Simulation summary

- low quartz (silica), F(O)-F(O) associate, charge 0, atom: Si with 1 F at 1.60 Å, 2 O at 1.62 to 1.63 Å and 1 Si at 2.33 Å, 1.1 Å from the defect: r²SCAN ΔSCF (remark: such values missed their lab check; the frozen core may make Si's shifts 10 to 20% too large) ΔEB(Si 2p) relative to the perfect crystal -0.52 eV, initial-state component of the silicon 2p XPS chemical shift, referenced to the defect-free host -0.20 eV, final-state contribution to the Si 2p core-level shift relative to the perfect crystal -0.32 eV
- zinc and tantalum co-doped AlN, rocksalt phase, at 25% and 12.5% of the cation sites, respectively, zero stress, one Al30Zn12Ta6N48 special quasirandom structure (SQS): DFT-LDA (remark: not checked against measurements) a 4.145 angstrom
- gaseous FeBr(CO)3, name: bromotricarbonyliron: ωB97M-V without VV10//ωB97X-D3(BJ) (remark: not checked against measurements; a ground state's spin is unsure) isotropic static electronic polarizability 14.5 Å^3
- loss of one H from SiHOC(CH3)(CHC(CH3)(O))* to form SiOC(CH3)(CHC(CH3)(O))* and H* on rhodium (211): r²SCAN+rVV10//rev-vdW-DF2 (remark: the same calculation in rev-vdW-DF2 missed its lab check; a bond is so stretched that an adsorbate may be little more than its pieces; the slab's lower magnetic state isn't used) ETS − EIS, with the adsorbed reactant as initial state 0.00 eV
- RuAl (Pm-3m), step along [011] on the Al-ended (100) surface, unreconstructed, one layer high, from the vicinal (2 -1 1) surface with terraces 4.2 Å wide, third lowest-energy edge termination in PBEsol at midway chemical potentials, whose least coordinated atom is Ru with 8 neighbours, with 1 fewer Al atom per period than the crystal and its terraces would have, for the Ru atom with 8 neighbours within 3.09 Å: GGA-PBEsol z − z_bulk (z along the outward normal of the vicinal surface) -0.13 angstrom, mean bond strain with respect to the bulk crystal -2.1 %, centre of the occupied d band (εd − EF) -1.72 eV
- the gas-phase dissociative electron attachment e⁻ + BH2(NHtBu) → BH(NHtBu) + H⁻: B2GP-PLYP-D3(BJ)//ωB97X-D3(BJ) (remark: not checked against measurements) thermodynamic threshold energy at 0 K 3.90 eV
- melt-quenched amorphous InGaZnO4 (quench rate 3 K/ps), Zn atom (bonded to 4 O; 3.28 Å from the defect) at an O vacancy holding two H (charge +2; as one H on metal and a hydroxyl; the missing O was bonded to 2 In and 1 Zn; nearest metals In at 2.1 Å, Zn at 2.1 Å, In at 2.2 Å, Ga at 2.9 Å and Zn at 3.4 Å): r²SCAN (remark: such values missed their lab check; a learned potential made the glass; the sign means little, as η is near 1) ⁶⁷Zn quadrupole coupling C_Q (eQV_zz/h) -20.8 MHz, η (EFG) 0.99
- oxidation of the Ge–Si bond in the SiGe cluster model Ge(GeH3)(SiH3)(OH)-SiH3 by H2O2 in aqueous solution, 3 more waters included explicitly, 1 mol dm⁻³ etchant, oxidation proceeds stepwise: ωB97M-V/SMD//B3LYP-D4 (remark: this method missed its lab check; ωB97M-V's barriers for Ge and SiGe are far above those from measured etch rates) Gibbs free energy of activation ΔG‡ at 25 °C for the greatest climb from the reactants or any previously reached minimum 85.0 kJ/mol, log10 of the Eyring rate constant per bond (s⁻¹) at 25 °C and 1 M etchant -2.1, common logarithm of the per-bond second-order rate constant k2 in L mol⁻¹ s⁻¹ (Eyring theory, 25 °C, infinite dilution) -2.1